Computed values

Task: estimate the optB86b-vdW on r2SCAN geometries result for Ag incorporated on the Al sublattice in cubic PtAl2 (platinum dialuminide) (Fm-3m, cubic) (rich limits set by the pure elements or spontaneous vacancies, ignoring other compounds) (remark: not checked against measurements).
Answer: Ag impurity formation energy in the Pt-rich limit, referenced to bulk Ag 0.26 eV and Ag impurity formation energy in the Al-rich limit, referenced to bulk Ag 1.58 eV

Task: estimate the PBEsol on r2SCAN geometries result for an extra Ge atom in amorphous W4N (relaxed from the largest voids, mean over sites) (remark: not checked against measurements; a learned potential made the glass).
Answer: dissolution energy relative to bulk Ge 0.32 eV

Q: What does PBEsol on r2SCAN geometries give for Ag on N's site in NbN (P-6m2) (rich limits set by the pure elements or spontaneous vacancies, ignoring other compounds) (remark: not checked against measurements)?
A: The Ag impurity formation energy in the Nb-rich limit, referenced to bulk Ag is 8.80 eV and the Ag impurity formation energy in the N-rich limit, referenced to bulk Ag is 11.46 eV.

Q: What does r2SCAN meta-GGA give for substitutional Ir in hexagonal Zr (zirconium) (P63/mmc, hexagonal) (remark: not checked against measurements)?
A: The dissolution energy of Ir, referenced to bulk Ir is -0.73 eV.

Q: What does optB86b-vdW on r2SCAN geometries give for Sn on Al's site in NbAl3 (I4/mmm) (the lowest of the inequivalent sites, rich limits set by the pure elements or spontaneous vacancies, ignoring other compounds) (remark: not checked against measurements)?
A: The Sn impurity formation energy in the Nb-rich limit, referenced to bulk Sn is 0.29 eV and the Sn impurity formation energy in the Al-rich limit, referenced to bulk Sn is 0.85 eV.

Q: What does RPBE on rescaled r2SCAN geometries give for the C–vacancy complex in hexagonal Os (osmium) (P63/mmc, hexagonal) (C next to 5 Os, including the vacancy's formation, C taken from CH4 with release of H2) (remark: not checked against measurements)?
A: The dissolution energy neglecting zero-point vibrations is 5.80 eV and the ΔE_sol (with r2SCAN ZPE correction) is 5.26 eV.

Task: estimate the r2SCAN meta-GGA result for I trapped at a vacancy of Si in TiSi (Pnma) (I next to 7 Ti and 3 Si, including the vacancy's formation, I taken from HI with release of H2, removed Si referred to the pure element) (remark: not checked against measurements).
Answer: dissolution energy neglecting zero-point vibrations 4.51 eV and zero-point-corrected energy of solution ΔE_sol 4.54 eV

Task: estimate the optB86b-vdW on r2SCAN geometries result for vanadium incorporated on the Mo sublattice in tetragonal MoSi2 (moly disilicide) (I4/mmm, tetragonal) (remark: not checked against measurements; may not be converged with the cell's size).
Answer: V impurity formation energy, referenced to bulk V and bulk Mo 0.13 eV

Q: What does RPBE on r2SCAN geometries give for Au incorporated on the N sublattice in tetragonal Ti2CN (I41/amd, tetragonal) (an ordered alloy) (remark: not checked against measurements)?
A: The dissolution energy of Au with bulk Au and N2 as reference states is 6.55 eV.

Task: estimate the r2SCAN+rVV10 result for one Ar atom in Hf2Si2O5N2 in the amorphous state (at one cell's lowest site, centred 3.1 Å from the nearest atom of the undisturbed glass, closest contact Ar to O 3.12 Å) (remark: not checked against measurements; a learned potential made the glass).
Answer: E(host + dissolved gas) − E(host) − E(free gas) -0.35 eV and ΔZPE of dissolution 0.01 eV

Q: What does RPBE on r2SCAN geometries give for Cd incorporated on the B sublattice in hexagonal ZrB2 (zirconium boride) (P6/mmm, hexagonal) (rich limits set by the pure elements or spontaneous vacancies, ignoring other compounds) (remark: not checked against measurements; may not be converged with the cell's size)?
A: The Cd impurity formation energy in the Zr-rich limit, referenced to bulk Cd is 4.93 eV and the Cd impurity formation energy in the B-rich limit, referenced to bulk Cd is 6.42 eV.

Task: estimate the r2SCAN meta-GGA result for N bound to the Si vacancy in hexagonal Ti5Si3 (pentatitanium trisilicide) (P63/mcm, hexagonal) (N next to 4 Ti, including the vacancy's formation, N taken from N2 gas, removed Si referred to the pure element) (remark: not checked against measurements; a site further from the vacancy may bind it more).
Answer: dissolution energy neglecting zero-point vibrations 1.13 eV and zero-point-corrected energy of solution ΔE_sol 1.10 eV

Task: estimate the DD-PBE0 on r2SCAN geometries result for an Ru atom inserted into amorphous GeO2 (charge +3, Fermi level at mid-gap, mean over cells' lowest sites) (remark: not checked against measurements; a learned potential made the glass).
Answer: dissolution energy with respect to a free Ru atom -2.70 eV

Q: What does r2SCAN meta-GGA give for Ga on Ru's site in RuTi (Pm-3m) (rich limits set by the pure elements or spontaneous vacancies, ignoring other compounds) (remark: not checked against measurements)?
A: The Ga impurity formation energy in the Ru-rich limit, referenced to bulk Ga is 1.09 eV and the Ga impurity formation energy in the Ti-rich limit, referenced to bulk Ga is -0.61 eV.

Task: estimate the r2SCAN meta-GGA result for Bi on Hf's site in HfB2 (P6/mmm) (rich limits set by the pure elements or spontaneous vacancies, ignoring other compounds) (remark: not checked against measurements; may not be converged with the cell's size).
Answer: Bi impurity formation energy in the Hf-rich limit, referenced to bulk Bi 9.25 eV and Bi impurity formation energy in the B-rich limit, referenced to bulk Bi 6.04 eV

Q: What does RPBE on r2SCAN geometries give for an interstitial Ir atom in trigonal V2N (divanadium nitride) (P-31m, trigonal) (remark: not checked against measurements)?
A: The dissolution energy of Ir, referenced to bulk Ir is 4.36 eV.